Relaxed structures from a DFT study of these cases:
- the Ag-O pair (Ag on Mo's site and interstitial O) in Mo (Im-3m); 108-site supercell
- Ag on Mo's site in Mo (Im-3m); 108-site supercell
- interstitial O in Mo (Im-3m); 108-site supercell

They can include metastable forms, forms that only their symmetry keeps from distorting, and reference structures, such as a clean host or a free molecule. Many lattices were held, and may come from another functional. Learned potentials proposed many of the starting structures, and made any amorphous part.

A supercell with Ag in place of Mo (1 Ag and 107 Mo atoms), relaxed in r2SCAN:
108
Lattice="0 -9.4647 -9.4647 9.4647 -9.4647 0 -9.4647 -9.4647 0" pbc="T T T"
Mo -6.31 -18.929 -9.46
Mo 3.155 -18.929 -9.46
Ag -1.577 -23.662 -7.887
Mo 1.543 -23.662 -7.887
Mo -4.738 -20.502 -7.887
Mo -1.577 -20.541 -7.887
Mo 1.583 -20.502 -7.887
Mo 4.733 -20.508 -7.887
Mo -7.882 -17.357 -7.887
Mo -4.731 -17.351 -7.887
Mo -1.577 -17.361 -7.887
Mo 1.576 -17.351 -7.887
Mo 4.727 -17.357 -7.887
Mo 7.887 -17.318 -7.887
Mo -4.741 -14.197 -7.887
Mo -1.577 -14.197 -7.887
Mo 1.586 -14.197 -7.887
Mo 4.766 -14.197 -7.887
Mo -1.577 -11.033 -7.887
Mo 1.576 -11.043 -7.887
Mo 0.036 -22.049 -6.274
Mo -6.31 -18.929 -6.315
Mo -3.154 -18.924 -6.31
Mo -0.001 -18.924 -6.31
Mo 3.155 -18.929 -6.315
Mo -6.305 -15.774 -6.31
Mo -3.154 -15.774 -6.311
Mo -0.001 -15.774 -6.311
Mo 3.15 -15.774 -6.31
Mo 6.274 -15.81 -6.274
Mo -6.305 -12.62 -6.31
Mo -3.154 -12.62 -6.311
Mo -0.001 -12.62 -6.311
Mo 3.15 -12.62 -6.31
Mo 6.274 -12.584 -6.274
Mo -3.154 -9.47 -6.31
Mo -0.001 -9.47 -6.31
Mo 0.036 -6.345 -6.274
Mo 7.887 -14.197 -4.766
Mo -1.577 -20.502 -4.727
Mo 1.579 -20.505 -4.73
Mo -4.735 -17.355 -4.73
Mo -1.577 -17.351 -4.733
Mo 1.58 -17.355 -4.73
Mo 4.73 -17.354 -4.73
Mo -7.882 -14.197 -4.727
Mo -4.731 -14.197 -4.733
Mo -1.577 -14.197 -4.723
Mo 1.576 -14.197 -4.733
Mo 4.727 -14.197 -4.727
Mo -4.735 -11.039 -4.73
Mo -1.577 -11.043 -4.733
Mo 1.58 -11.039 -4.73
Mo 4.73 -11.04 -4.73
Mo -1.577 -7.893 -4.727
Mo 1.579 -7.889 -4.73
Mo -3.15 -18.929 -3.155
Mo -0.005 -18.929 -3.155
Mo -6.31 -15.77 -3.155
Mo -3.154 -15.774 -3.16
Mo -0.001 -15.774 -3.16
Mo 3.155 -15.77 -3.155
Mo -6.31 -12.624 -3.155
Mo -3.154 -12.62 -3.16
Mo -0.001 -12.62 -3.16
Mo 3.155 -12.624 -3.155
Mo -6.31 -9.465 -3.155
Mo -3.15 -9.465 -3.155
Mo -0.005 -9.465 -3.155
Mo 3.155 -9.465 -3.155
Mo 6.31 -12.62 -3.15
Mo -3.154 -6.309 -3.15
Mo -0.001 -6.309 -3.15
Mo -0.001 -3.155 -3.15
Mo -1.577 -17.357 -1.583
Mo 1.579 -17.354 -1.579
Mo -4.738 -14.197 -1.583
Mo 1.583 -14.197 -1.583
Mo 4.733 -14.197 -1.576
Mo -7.885 -11.039 -1.58
Mo -4.734 -11.04 -1.579
Mo -1.577 -11.037 -1.583
Mo 1.579 -11.04 -1.579
Mo 4.73 -11.039 -1.58
Mo 7.887 -11.043 -1.576
Mo -4.735 -7.89 -1.58
Mo -1.577 -7.886 -1.576
Mo 1.58 -7.89 -1.58
Mo 4.73 -7.889 -1.579
Mo -1.577 -4.732 -1.586
Mo 1.576 -4.732 -1.576
Mo -1.577 -14.197 -1.543
Mo 0.036 -15.81 -0.036
Mo -3.19 -12.584 -0.036
Mo 0.036 -12.584 -0.036
Mo 3.16 -12.62 0.001
Mo -3.154 -9.459 0.001
Mo -0.001 -9.459 0.001
Mo 6.31 -9.47 0.001
Mo -6.305 -6.309 0.001
Mo -3.154 -6.309 0.001
Mo -0.001 -6.309 0.001
Mo 3.15 -6.309 0.001
Mo 6.274 -6.345 -0.036
Mo -3.154 -3.156 0.001
Mo -0.001 -3.156 0.001
Mo 3.15 -3.155 0.001
Mo -0.001 -0.005 0.001

A supercell with Ag in place of Mo and interstitial O (1 Ag, 107 Mo and 1 O atoms), relaxed in r2SCAN:
109
Lattice="0 -9.4647 -9.4647 9.4647 -9.4647 0 -9.4647 -9.4647 0" pbc="T T T"
Mo -3.146 -25.236 -9.456
Mo -0.009 -25.236 -9.456
Mo 3.143 -25.236 -9.462
Mo -6.31 -18.924 -9.463
Mo 3.155 -18.924 -9.463
Mo 3.167 -15.771 -9.462
Mo 1.576 -23.626 -7.887
Ag -1.577 -23.142 -7.887
Mo -4.746 -20.488 -7.887
Mo 1.592 -20.488 -7.887
Mo 4.73 -20.529 -7.887
Mo -1.577 -20.444 -7.887
Mo 7.887 -17.706 -7.887
Mo -7.885 -17.372 -7.887
Mo 4.73 -17.372 -7.887
Mo -4.738 -17.346 -7.887
Mo -1.577 -17.344 -7.887
Mo 1.583 -17.346 -7.887
O 7.887 -15.787 -7.887
Mo -4.741 -14.208 -7.887
Mo -1.577 -14.237 -7.887
Mo 1.586 -14.208 -7.887
Mo 4.734 -14.162 -7.887
Mo -1.577 -11.17 -7.887
Mo 1.58 -11.064 -7.887
Mo -0.009 -25.236 -6.319
Mo -6.31 -18.924 -6.311
Mo -3.156 -18.902 -6.308
Mo 0.002 -18.902 -6.308
Mo 3.155 -18.924 -6.311
Mo -6.322 -15.771 -6.313
Mo -3.16 -15.772 -6.305
Mo 0.005 -15.772 -6.305
Mo 3.167 -15.771 -6.313
Mo 6.319 -15.771 -6.319
Mo -6.293 -12.617 -6.307
Mo -3.156 -12.644 -6.309
Mo 0.001 -12.644 -6.309
Mo 3.138 -12.617 -6.307
Mo -3.171 -9.513 -6.294
Mo 0.016 -9.513 -6.294
Mo 0.09 -22.008 -6.22
Mo 6.22 -12.543 -6.22
Mo -1.577 -20.488 -4.718
Mo 1.591 -20.489 -4.719
Mo -4.743 -17.349 -4.722
Mo -1.577 -17.346 -4.727
Mo 1.588 -17.349 -4.722
Mo 4.744 -17.333 -4.744
Mo -7.889 -14.199 -4.734
Mo -4.739 -14.202 -4.726
Mo -1.577 -14.208 -4.724
Mo 1.584 -14.202 -4.726
Mo 4.734 -14.199 -4.734
Mo 7.887 -14.162 -4.734
Mo -1.577 -11.064 -4.73
Mo -4.742 -11.04 -4.723
Mo 1.587 -11.04 -4.723
Mo 4.719 -11.025 -4.719
Mo -1.577 -7.907 -4.73
Mo 1.565 -7.868 -4.744
Mo -3.153 -18.924 -3.155
Mo -0.001 -18.924 -3.155
Mo 3.155 -18.92 -3.155
Mo -6.31 -15.765 -3.155
Mo 3.155 -15.765 -3.155
Mo 6.313 -15.771 -3.167
Mo -6.31 -12.614 -3.155
Mo -3.158 -12.617 -3.172
Mo 0.003 -12.617 -3.172
Mo 3.155 -12.614 -3.155
Mo -3.153 -9.459 -3.155
Mo -0.001 -9.459 -3.155
Mo 3.155 -9.456 -3.155
Mo -0.003 -6.306 -3.167
Mo -3.152 -15.771 -3.143
Mo -0.003 -15.771 -3.143
Mo 6.307 -12.617 -3.138
Mo 0.003 -3.153 -3.138
Mo -1.577 -17.372 -1.58
Mo 1.565 -17.333 -1.565
Mo -4.731 -14.199 -1.576
Mo -1.577 -14.162 -1.576
Mo 1.576 -14.199 -1.576
Mo 4.726 -14.202 -1.584
Mo 7.887 -11.064 -1.58
Mo -7.878 -11.04 -1.587
Mo -4.746 -11.025 -1.591
Mo -1.577 -11.023 -1.592
Mo 1.591 -11.025 -1.591
Mo 4.723 -11.04 -1.587
Mo -4.743 -7.885 -1.588
Mo -1.577 -7.882 -1.583
Mo 1.588 -7.885 -1.588
Mo 4.744 -7.868 -1.565
Mo -1.577 -4.743 -1.586
Mo 1.584 -4.737 -1.584
Mo -3.245 -12.543 -0.09
Mo 0.09 -12.543 -0.09
Mo 3.172 -12.617 -0.003
Mo 6.294 -9.513 -0.016
Mo -3.156 -9.438 -0.002
Mo 0.002 -9.438 -0.002
Mo -3.16 -6.308 -0.005
Mo 0.005 -6.308 -0.005
Mo -3.156 -3.18 -0.001
Mo 0.001 -3.18 -0.001
Mo 3.138 -3.153 -0.003
Mo 0.016 -0.049 -0.016

A supercell with Ag in place of Mo and interstitial O (1 Ag, 107 Mo and 1 O atoms), relaxed in r2SCAN:
109
Lattice="0 -9.4647 -9.4647 9.4647 -9.4647 0 -9.4647 -9.4647 0" pbc="T T T"
Mo 3.157 -22.083 -9.462
Mo -6.317 -18.936 -9.456
Mo -3.156 -18.931 -9.456
Mo 0.002 -18.927 -9.462
Mo -6.311 -15.776 -9.456
Mo 0.004 -15.773 -9.456
Mo -3.154 -12.615 -9.456
Mo 0.006 -12.613 -9.458
Mo 3.155 -12.626 -9.454
Mo -0.007 -9.465 -9.454
Mo -3.154 -15.774 -9.434
Mo 1.541 -23.665 -7.887
Ag -1.513 -23.597 -7.887
Mo -4.73 -20.516 -7.887
Mo -1.58 -20.544 -7.887
Mo 1.578 -20.507 -7.887
Mo 4.729 -20.511 -7.887
Mo -4.737 -17.356 -7.887
Mo -1.577 -17.367 -7.887
Mo 1.573 -17.355 -7.887
Mo 4.669 -17.415 -7.887
Mo -7.896 -17.35 -7.887
Mo 7.895 -17.329 -7.887
O 6.107 -15.977 -7.887
Mo -4.747 -14.197 -7.887
Mo -1.576 -14.196 -7.887
Mo 1.588 -14.202 -7.887
Mo 4.755 -14.189 -7.887
Mo -1.583 -11.032 -7.887
Mo 1.577 -11.042 -7.887
Mo 3.157 -22.083 -6.313
Mo 0.043 -22.041 -6.256
Mo -3.156 -18.931 -6.318
Mo 0.002 -18.927 -6.313
Mo 3.145 -18.94 -6.31
Mo -6.311 -15.776 -6.318
Mo -3.154 -15.774 -6.34
Mo 0.004 -15.773 -6.318
Mo 3.135 -15.774 -6.283
Mo -3.154 -12.615 -6.318
Mo 0.006 -12.613 -6.317
Mo 3.155 -12.626 -6.32
Mo 6.271 -12.588 -6.26
Mo -3.155 -9.485 -6.283
Mo -0.007 -9.465 -6.32
Mo 3.148 -9.472 -6.319
Mo 0.031 -6.348 -6.26
Mo 6.316 -15.768 -5.968
Mo -4.739 -17.359 -4.752
Mo -1.574 -17.355 -4.755
Mo -4.735 -14.193 -4.755
Mo -1.572 -14.191 -4.751
Mo -1.573 -20.502 -4.724
Mo 1.579 -20.506 -4.725
Mo 1.58 -17.358 -4.729
Mo 4.727 -17.358 -4.698
Mo -7.882 -14.193 -4.724
Mo 1.58 -14.194 -4.737
Mo 4.721 -14.184 -4.686
Mo 7.905 -14.18 -4.701
Mo -4.738 -11.039 -4.729
Mo -1.574 -11.04 -4.737
Mo 1.581 -11.039 -4.728
Mo 4.73 -11.039 -4.732
Mo -1.564 -7.899 -4.686
Mo 1.581 -7.889 -4.732
Mo -3.156 -15.775 -3.27
Mo -3.151 -18.935 -3.175
Mo 0.003 -18.934 -3.158
Mo -6.315 -15.771 -3.175
Mo 0.005 -15.772 -3.181
Mo -6.314 -12.617 -3.158
Mo -3.153 -12.615 -3.181
Mo 0.008 -12.612 -3.173
Mo 3.15 -12.617 -3.152
Mo 0.003 -9.469 -3.152
Mo 3.152 -9.468 -3.161
Mo 3.149 -15.771 -3.134
Mo 6.312 -12.615 -3.128
Mo -6.313 -9.468 -3.149
Mo -3.151 -9.47 -3.134
Mo 0.005 -6.308 -3.128
Mo 0.008 -3.147 -3.136
Mo -3.156 -6.311 -3.04
Mo -1.564 -17.363 -1.624
Mo 1.581 -17.354 -1.578
Mo -4.744 -14.184 -1.624
Mo -1.56 -14.18 -1.608
Mo 1.582 -14.193 -1.585
Mo 4.729 -14.193 -1.555
Mo -7.884 -11.039 -1.581
Mo -4.734 -11.039 -1.578
Mo -1.573 -11.037 -1.585
Mo 1.579 -11.041 -1.585
Mo 4.727 -11.039 -1.581
Mo 7.89 -11.04 -1.573
Mo -4.739 -7.894 -1.558
Mo -1.574 -7.89 -1.555
Mo 1.58 -7.893 -1.581
Mo 4.727 -7.893 -1.612
Mo -1.572 -4.726 -1.559
Mo 1.58 -4.729 -1.573
Mo -3.149 -15.768 -0.342
Mo 0.031 -15.813 -0.05
Mo -3.193 -12.588 -0.05
Mo 0.043 -12.577 -0.054
Mo 3.145 -9.475 0.001
Mo 6.31 -9.485 -0.026
Mo 3.135 -6.31 -0.026
